First-principles data

compound & symmetry & case & functional & remark & density of states within about 0.4 eV of the Fermi level [states/eV per atom] \\
\hline
Sr-Pd-Sn compound SrPdSn3 & I4mm & Ba atom occupying a Sr lattice site, 1 out of 5 & r2SCAN & - & 0.312 \\
UV2 & Fd-3m & - & PBEsol+SOC & - & 1.800 \\
Zr-Cu-Ga compound ZrCuGa & F-43m & - & OFR2 & - & 0.211 \\
Ta-Pd-Cu compound TaPd2Cu & I4/mmm & - & TM & - & 0.519 \\
Ni2AgTe3 (nickel silver telluride) & P-3m1 & - & PBEsol & - & 0.397 \\
Hf6NbSn2 & P31m & - & MVS & - & 0.599 \\
Cu-Ag-In-Sn compound Cu2AgIn2Sn & P-4m2 & - & r²SCAN+SOC & - & 0.332 \\
Nb-Au compound NbAu2 & I4/mmm & neutral antisite Nb on the Au sublattice, 27-atom supercell & HISS & - & 0.509 \\
tungsten digermanide (WGe2) & I4/mmm & vanadium atom occupying a W lattice site, 1 out of 9 & r2SCAN & - & 0.258 \\
Ca-Pd-Bi compound CaPd4Bi2 & P42/mnm & - & WC & - & 0.534 \\
Pd-Au-Sn compound Pd6AuSn12 & R-3 & neutral antisite Au on the Pd sublattice, 38-atom supercell & PBEsol & doubtful & 0.471 \\
Au-Ag-In compound Au3Ag7In2 & P2/m & Sn atom occupying an In lattice site, 1 out of 4 & HISS & - & 0.257 \\